We ran GGA-PBEsol on NbW2Au3 [P4/mmm] and found that its bulk modulus B is 242 GPa.
We ran GGA-PBEsol on Au2TlBiCl6 [R-3] and found that its average electron effective mass is 0.44 mₑ.